{"formula": "HfZrTi2N4", "sg": "P4mm", "xc": "PET-MAD-S 1.6 (machine-learned potential)", "remark": "without LO-TO splitting", "highest zone-center phonon [cm-1]": 590}
{"formula": "damiaoite (PtIn₂)", "case": "cobalt on the platinum site, substitution level 1/8", "xc": "optB88-vdW", "density of states within about 0.4 eV of the Fermi level [states/eV per atom]": 0.452}
{"formula": "In₁₀N₂AsP₃Sb₄", "sg": "#6", "xc": "PBEsol", "formation energy [eV/atom]": 0.08}
{"formula": "NiAs-type SnCu", "xc": "HSE06", "density of states within about 0.4 eV of the Fermi level [states/eV per atom]": 0.292}
{"formula": "Hf₃Rh₂Co", "sg": "#123", "case": "iridium on the rhodium site, 12.5% Ir substitution", "xc": "PBEsol", "density of states within about 0.4 eV of the Fermi level [states/eV per atom]": 0.900, "spin polarisation near the Fermi level [%]": -3.40, "largest spin moment on one atom [μB]": 0.547}
{"formula": "ordered Si₀.₅Ge₀.₃₇₅Sn₀.₁₂₅", "sg": "#5", "case": "carbon on the tin site, substitution level 1/6", "xc": "LDA", "calculated widest gap near the Fermi level [eV]": 0.268, "calculated gap between filled and empty levels [eV]": 0.268}
{"formula": "Rh₄Pt₅", "sg": "#139", "xc": "mBEEF", "calculated band gap [eV]": 0.00}
{"formula": "Ti6SiC2N2", "sg": "C2/m", "xc": "GFN1-xTB (tight binding)", "remark": "doubtful: it relaxed to a cell whose proportions differ from the given one's by over 8%", "volume [Å³/atom]": 11.4}
{"formula": "TaSnSe2", "sg": "P63/mmc", "case": "(11-20) surface, 5.1 Å film", "xc": "HSE06", "density of states within about 0.2 eV of the Fermi level [states/eV per atom]": 0.427}
{"formula": "TaW₂", "sg": "#12", "xc": "PBEsol", "formation energy [eV/atom]": -0.09}
{"formula": "Y₃Rh₂In", "sg": "#123", "xc": "vdW-DF2", "remark": "doubtful: it includes the strain energy of another functional's geometry", "formation energy [eV/atom]": -0.75}
{"formula": "TiInNi2O6", "sg": "R3", "xc": "PBEsol", "volume [Å³/atom]": 10.2}